DFT results

compound, space group, case, functional, remark, result, expt.
2H-aluminium phosphide, -, at p = 1 GPa, PBEsol+D3, -, volume 20 Å³/atom, -
LaLuFe2O6, R32, -, DFT (LDA), -, magnetic moment 0.6 μB/atom, -
W2Ti4C5Si, P3m1, -, r²SCAN+SOC, -, density of states within about 0.4 eV of the Fermi level 0.473 states/eV per atom, -
SrRuTeO₆, "P312, No. 149", at p = 20 GPa, vdW-DF2, -, volume 13 Å³/atom, -
ordered GaP₀.₄As₀.₆, "I4̄m2, No. 119", -, PET-OMAD-S (machine-learned potential), without LO-TO splitting, highest zone-center phonon 350 cm-1, -
Mo₂RuAl, "P4mm, No. 99", -, PET-OMAD-S (machine-learned potential), -, bulk modulus 224 GPa, -
ordered Sn₀.₁₂₅Si₀.₈₇₅, "I4̄2m, No. 121", at p = 2 GPa, PET-OMat-S (machine-learned potential), -, volume 21 Å³/atom, -
HfTiHg, "P4/nmm, No. 129", -, DFT-r2SCAN, -, density 11.88 g/cm³; mean distance to the nearest neighbour 2.891 Å; lattice constant a 3.529 Å; lattice constant c 9.586 Å; mean distance from the Hg site to its 14 nearest neighbours 3.208 Å, -
Cs₂PbCl₂At₂, "I4/mmm, No. 139", "under uniaxial strain of +2% in the [110] direction, other dimensions fixed", DFT-PBEsol, -, computed band gap 2.1 eV, -
Y4ZrTiZn6, C2/m, -, DFT-PBEsol, without LO-TO splitting, highest zone-center phonon 188 cm-1, -
BaSr₃H₄N₄, "Imm2, No. 44", -, DFT-r2SCAN, -, computed smallest direct gap 1.702 eV, -
Rh₃CuAl₂, "P4/mmm, No. 123", -, HSEsol+SOC, -, computed band gap 0.0 eV, -
HfZr₂S₂Se₄, "P3m1, No. 156", -, HSE06+D3(BJ), -, volume 23 Å³/atom, -
Ba₂LaTaO₆, "C2/m, No. 12", "-3% (001) biaxial strain, out-of-plane dimension fixed", DFT-r2SCAN, -, static dielectric constant 27, "unstrained Ba(La0.5Ta0.5)O3 (alloy): static permittivity 27.1 (ceramic, at 8.7 GHz)"
ScGaAl₂N₄, "P4̄2m, No. 111", -, WC, -, electron effective mass 0.30 m_e, -
Ti4Al3, P6/mmm, -, DFT-HSE06, without LO-TO splitting, highest zone-center phonon 502 cm-1, -
TaSiGe, "P4/nmm, No. 129", -, DFT (LDA), -, density of states within about 0.2 eV of the Fermi level 0.410 states/eV per atom, -
HfZr₂TiO₈, "P4̄2m, No. 111", "+1% (100) biaxial strain, out-of-plane dimension fixed", DFT-r2SCAN, -, lowest optical phonon at the zone centre (negative if imaginary) 103.3 cm⁻¹; mean electronic relative permittivity 5.240; long-wavelength refractive index (mean over directions) 2.289, -
MgAg₂SiSSe₃, "Cm, No. 8", -, MACE-MPA-0 (machine-learned potential), -, lowest optical phonon at the zone centre (negative if imaginary) 39.26 cm⁻¹, -
ZrSn2S4Se2, P3m1, at 2 GPa, r²SCAN+D3(BJ), without LO-TO splitting, highest zone-center phonon 358 cm-1, -
zinc telluride, "F4̄3m, No. 216", -, PBEsol+U, -, computed smallest direct gap 1.300 eV, "band gap 2.26 eV (cubic, 300 K)"
Al₅As₃Se₃, "Pmm2, No. 25", -, HLE16, doubtful, hole mass (harmonic mean over directions) 1.500 m_e, -
In₃GaSe₃S, "R3m, No. 160", -, B3PW91, -, computed smallest direct gap 1.519 eV, -
cadmium aluminate, "P4̄2m, No. 111", -, PET-OMAD-S (machine-learned potential), -, shear modulus (Hill average) 36.83 GPa; Young's modulus (Hill average) 99.43 GPa; elastic constant C11 125.6 GPa; elastic constant C12 100.1 GPa; elastic constant C13 81.65 GPa; elastic constant C33 238.8 GPa, -